DFT results

Crystal	Space group	Case	Functional	Remark	Result
amorphous multicomponent oxide with In, Ga and Zn cations in a mole ratio of 5:1:6	-	O atom (bonded to 1 In and 2 Zn; 3.60 Å from the defect) at interstitial H (charge -1; as a hydroxyl; nearest metals Zn at 2.1 Å, In at 2.4 Å, Zn at 2.5 Å, Zn at 2.6 Å and Zn at 2.9 Å)	HSE06 on r²SCAN geometries	such values missed their lab check; a learned potential made the glass; the structure isn't a minimum in HSE06; it may ionize in a larger cell; metals trap two of the electrons, and in HSE06 such forms are almost never as stable as charge +1; includes a lasting rearrangement of the glass; the sign means little, as η is near 1	¹⁷O quadrupolar coupling constant C_Q 4.31 MHz
a-Al₂O₃ (7.2 OH/nm²)	-	reaction O-H* + Mo(NMe2)4 → O-Mo(NMe2)3* + HNMe2 (Mo(NMe2)4 = tetrakis(dimethylamido)molybdenum) at a full inhibitor layer of acetylacetone (enol) (bound by Hacac + OH* → C5H7O2* + H2O; 3.6 per nm²), less one molecule per cell,, 10 Pa gas pressure, 1.11 nm² cell	transition-state theory on optB88-vdW//r²SCAN+rVV10	not checked against measurements; one patch of a glass that a learned potential made; the slab has a lower form; with estimated vibrations	log10(net TOF / s⁻¹) at 150 °C, without competing reactions -19.8; log10(net TOF / s⁻¹) at 250 °C, without competing reactions -17.0; log10(net TOF / s⁻¹) at 350 °C, without competing reactions -15.1
clean (001) surface of C54-type TiSi₂	-	H2O adsorbed on a full inhibitor layer of (dimethylamino)trimethylsilane (bound by SiMe3(NMe2) → SiC3H9* + C2H6N*; 1.3 per nm²), in-plane cell area 1.57 nm²	r²SCAN+rVV10	the slab has a lower form	d_min(O_molecule–Ti_surface) 2.25 angstrom
B–O bond cleavage in the borosilicate glass cluster model [B(OH)₃-OSiH₃]⁻ by OH⁻ in aqueous solution	-	dissociative mechanism, 3 additional explicit waters, etchant concentration 1 mol/L	ωB97M-V/C-PCM//B3LYP-D4	this method missed its lab check; continuum solvation is poor at so high a charge	ΔG‡ at 25 °C (maximum rise in G from the reactants or any prior minimum) 56.8 kJ/mol; log10 of the Eyring rate constant per bond (s⁻¹) at 25 °C and 1 M etchant 2.8
reaction MoH2(EtCp)* → MoH2* + (EtCp)* on Mo(110)	-	-	optB88-vdW//rev-vdW-DF2	the same calculation in rev-vdW-DF2 missed its lab check; a much lower path may exist; DFT didn't follow the whole path	activation barrier relative to the adsorbed reactant 1.61 eV
substitutional N at the Ir site 0.3 Å below the Al/Ir-terminated IrAl(110) surface	-	N moves off-site on relaxation	r²SCAN+rVV10 on rescaled rev-vdW-DF2 geometries	the same calculation in rev-vdW-DF2 missed its lab check on pure metals	energy change on replacing one iridium atom with nitrogen drawn from gaseous NH₃ less 3/2 H₂, the removed atom going to solid iridium 3.19 eV; seg. energy (ref. like site at depth 4.4 Å, negative favors this site) -0.95 eV
loss of Cl⁻ from gaseous HfF₃Cl⁻ to give HfF₃	-	-	ωB97M-V//ωB97X-D3(BJ)	not checked against measurements	energy change on dissociation at 0 K 2.36 eV
monoclinic HfZrO₄	#7	V_Zr defect, net spin moment: 1 μB for charge -3, 0 μB for charge -4, metastable defect configuration for charge -4	HSE06 hybrid DFT	one charge is never the lowest (negative U); the carrier changes its orbital on the way; the host also self-traps holes; from an extrapolated curve; such barriers missed their lab check, and real ones can be far lower	classical hole capture barrier at charge -4 from the configuration coordinate diagram 0.02 eV
bare NiAl(110) following chlorine adsorption, 13.0 × 10¹⁴ cm⁻² Cl added	-	removal of one surface atom as AlCl3(g), 0.92 nm² slab cell	rev-vdW-DF2//r²SCAN+rVV10	not checked against measurements; a rebuilt layer, which a real surface needn't reach; an upper bound; r2SCAN+rVV10's magnetism here may be an artefact	E_rem, lowest value among the sites found, any ligands sourced from the surface 1.16 eV
ruthenium at the coincidence-lattice interface of iridium (111) with the titanium-terminated (111) face of TiN	-	one solute per 1.02 nm² of interface, lattice-matched at 16:13 surface cells with a 13.9° twist, mismatch strain of 0.8% and 0.8% taken up by TiN	r2SCAN meta-GGA	this method missed its lab check; an idealized interface, with no sites tried inside the TiN; the conductor would break within itself first	change in Griffith work of interfacial separation per solute atom (Rice-Wang, negative if embrittling), solute on the iridium fracture surface -0.13 eV; W_sep(segregated) − W_sep(clean), solute on the Ir free surface -0.02 J m⁻²
adsorbed Sc(CH₃)Br₂ on Al/Sc-terminated Al₃Sc(111)	-	-	rev-vdW-DF2	-	length of the C–H bond in the adsorbed state 1.11 angstrom
Ti-for-Hf substitution in a metal-insulator-metal structure (TiN(111) electrodes, orthorhombic Hf₀.₅Zr₀.₅O₂, 5.6 excess O per nm²)	-	in orthorhombic Hf₀.₅Zr₀.₅O₂, 3.0 Å from the outermost electrode plane at interface 1, site coordinated by 7 O, areal density 6.3×10¹³ cm⁻²	LAK	one site in one model; not checked against measurements	formation energy at the electrode's Fermi level (against hcp Ti and hcp Hf) -0.08 eV
perovskite SrTiO3 with 1 Zn for Ti and 2 Nb for Ti in 4 formula units	-	lowest arrangement found, stress-free, space group P1, pseudocubic axes a ≤ b ≤ c, single domain at 0 K and fixed strain	DFT (PBEsol)	the same calculation in r2SCAN+rVV10 missed its lab check; the cell is polar, so this may be a frozen ferroelectric's response; omits the quantum motion that keeps real SrTiO3 non-polar	mean zero-frequency dielectric permittivity ε(0) 87.9; static dielectric constant ε0 in the a direction 145; static κ along the b axis 69.1; c-axis static κ 49.8
a shorted capacitor of wurtzite Al0.67Sc0.33N (0001) between Rh(110) electrodes	-	8 cation planes thick, ordered alloy with zigzag chains of the rarer cation, fcc Rh strained to fit the film, abrupt single-domain model	RPBE on r²SCAN+rVV10 geometries	the same calculation in HSE06 missed its lab check; the electrode is strained by up to 5.0%	electron SBH at the interface on the tail side of the polarization vector 1.71 eV; n-type Schottky barrier with polarisation pointing towards the interface 0.85 eV; hole Schottky barrier height with polarization pointing away from the interface 1.00 eV; hole Schottky barrier height with polarization pointing toward the interface 1.85 eV
the gas-phase dissociation BCl(OH2)⁺ → B(OH2) + Cl⁺	-	-	ωB97M-V//ωB97X-D3(BJ)	not checked against measurements	energy change on dissociation at 0 K 10.81 eV
strontium-doped Hf₀.₅Zr₀.₅O₂ in the polar Pca2_1 phase, Sr on 3.12% of cation sites with compensating V_O on 1.56% of O sites	-	(111) thin film under +2% biaxial strain, one quasirandom Zr₁₆Hf₁₅SrO₆₃ supercell	r2SCAN meta-GGA	not checked against measurements	cell length a 5.323 angstrom; unit-cell parameter b 5.101 angstrom; c 5.134 angstrom
CH₂C(C)CH₂(ads) → CH₂CC(ads) + CH₂(ads) on RuAl(100) with Al termination	-	-	rev-vdW-DF2	not checked against measurements	reaction energy relative to isolated adsorbed species, without coadsorbate interactions 1.13 eV
the Σ13 (320)[001] symmetric tilt grain boundary in CsCl-type RhAl	-	-	LAK + Landauer transport	the same calculation in r2SCAN missed its lab check on pure metals' clean boundaries	resistance–area product (RA) 4.31 fΩ m²; average reflection probability R 63.9 %; Landauer G/A 0.1483 ×10¹⁵ S/m²
cubic BaBi₃	#221	relaxed using the r2SCAN functional	PBEsol + Boltzmann transport with a constant relaxation time	the same calculation in r2SCAN missed its lab check on Hall coefficients for a constant mean free path; without dispersion, so weakly bound layers or chains may lie too far apart; the lattice has imaginary phonons at 295 K in one or more functionals	ordinary Hall effect (OHE) coefficient at 295 K (weak field, negative for electrons) 1.55 ×10⁻¹⁰ m³/C
reaction RuO₂* → RuO* + O* on Ru/Si-terminated CsCl-type RuSi(110)	-	-	harmonic transition-state theory on rev-vdW-DF2	this method missed its lab check on barriers; the barrier may be too low, as DFT didn't follow the whole path; the barrier may be far too high, as the path may not begin at the reactant's lowest pose	log10 kb (s⁻¹ per site, unit coverages) at 300 °C 5.4; log10 of the reactive sticking coefficient at 300 °C 0.0
the gas-phase dissociative electron attachment e⁻ + MnO2 → MnO⁻ + O	-	-	B2GP-PLYP-D3(BJ)//ωB97X-D3(BJ)	not checked against measurements; spin-contaminated	Eth (thermochemical, 0 K) 2.74 eV
hydrogen loss from adsorbed SiH₂F₂ (SiH₂F₂* → SiHF₂* + H*) on the Ni/Si-terminated NiSi(010) slab with bulk axes b < a < c	-	-	harmonic transition-state theory on RPBE//rev-vdW-DF2	-	log10 k_fwd (s⁻¹) at 200 °C 11.7; log10 k_fwd (s⁻¹) at 300 °C 12.0; log10 k_fwd (s⁻¹) at 400 °C 12.2; log10 kb (s⁻¹ per site, unit coverages) at 300 °C 7.6; log10 of the reactive sticking coefficient at 300 °C -3.2
Au(PF₃) + Cl channel of gas-phase AuCl(PF₃) dissociation	-	-	B2GP-PLYP-D3(BJ)//ωB97X-D3(BJ)	not checked against measurements	ΔE_diss(0 K) 4.51 eV
NH₂* + O* → NH* + OH* on Si-terminated tetragonal WSi₂(112)	-	-	RPBE//rev-vdW-DF2	the surface itself rearranges	activation energy Ea (reference: reactants adsorbed separately) 1.21 eV